Experiment gives BAs (F-43m) a shear modulus of 128 GPa (cubic) and a Young's modulus of 388 GPa (cubic, single crystal).
Task: estimate the r2SCAN+rVV10 result for zinc-blende BAs.
Answer: shear modulus G 138 GPa and elastic modulus (E) 313 GPa

Task: estimate the r²SCAN result for a (10-1)-oriented MnBO3 surface in #15.
Answer: surface formation energy 0.45 J m⁻²

Task: estimate the r²SCAN result for Sr2SiS4 in #4.
Answer: volume per atom 24.8 Å³/atom

Q: What does r2SCAN+rVV10 give for ZrCu4In in F-43m?
A: The formation energy per atom is -0.17 eV atom⁻¹.

Task: estimate the r2SCAN, Reuss's bound at 300 K result for HgNi2Y2 in #71.
Answer: bulk modulus in the Reuss approximation at room temperature from the r2SCAN meta-GGA 87.9 GPa

Task: estimate the r²SCAN result for Zr3ON in R-3.
Answer: ħω_p (r²SCAN) 2.98 eV, 300 K resistivity of 8-nm-wide square nanowires calculated with the r²SCAN functional 65.6 μΩ·cm, ρph(77 K) from Ziman's resistivity formula 8.23 μΩ·cm, Drude momentum relaxation time at room temperature calculated with r²SCAN 7.0 fs, temperature coefficient of the phonon-limited resistivity at room temperature in r2SCAN 0.407 % per K and resistivity ratio of the least conductive to the most conductive direction at the r2SCAN level 1.89

Task: estimate the r2SCAN+rVV10 result for antiperovskite InNi3N.
Answer: net magnetization 0.00 μ_B/atom

Task: estimate the DD-r2SCANH with spin-orbit coupling result for Cd2MgS3 in #36.
Answer: offset of the lowest direct gap above the band gap computed with DD-r²SCANH 0.00 eV